SevenNet-0 (machine-learned potential) run on 1T-platinum(IV) selenide (space group P3̄m1), neutral Se vacancy (VSe), -2% biaxial (0001) strain, 27-atom supercell, Se-rich conditions (remark: doubtful: it includes the strain energy of another functional's geometry) finished: formation enthalpy = 0.4 eV
HSE06@PBE run on W₂MoTe₂S₂Se₂, nanosheet finished: calculated electronic band gap = 1.8 eV
PBE+D3(BJ) run on PbSnBr₂I₂ (space group R3m), neutral Br-on-I antisite (BrI) (next to 3 Sn), 24-atom cell, μi = μi(pure element) finished: formation enthalpy = -0.2 eV
DFT (PBE) run on BaAu₂PbO₄(010) slab (space group C2/m), thickness t = 7.6 Å finished: ionization energy = 4.8 eV
MACE-MPA-0 (machine-learned potential) run on corundum-type In2O3 (space group R-3c), (0001) surface, 4.8 Å film finished: surface formation energy = 1.1 J/m²
RPBE run on Hf4Ti3N7 (space group R-3m) finished: D(E) averaged from about 0.4 eV below to about 0.4 eV above EF = 0.352 states/eV per atom
PBE0@PBE run on GaAlSb₂(112̄0) slab (space group P3m1), thickness t = 8.8 Å finished: CBM depth below vacuum = 3.5 eV
r²SCAN+rVV10 run on GaTe (gallium monotelluride), neutral Te vacancy (VTe) in a sheet, Te-rich limit, 36-atom supercell (remark: doubtful: it includes the strain energy of another functional's geometry) finished: formation enthalpy = 3.1 eV
RPBE run on W₂MoSiGe₅(001) slab (space group C2), thickness t = 6.7 Å finished: calculated electronic band gap = 0.0 eV
WC run on ZrNi₄As₂(001) slab (space group P4₂/mnm), thickness t = 5.6 Å (remark: doubtful: it includes the strain energy of another functional's geometry) finished: surface formation energy = 2.0 J/m²
DFT (LDA) run on Zr₆CN₅(100) slab (space group C2/m), thickness t = 4.8 Å finished: surface formation energy = 3.1 J/m²
DFT (PBE) run on tetragonal tungstic oxide (space group P4/nmm), neutral H in an interstitial position (Hᵢ), 32 atoms per supercell finished: net magnetic moment of the simulation cell (spin only) = 1 μ_B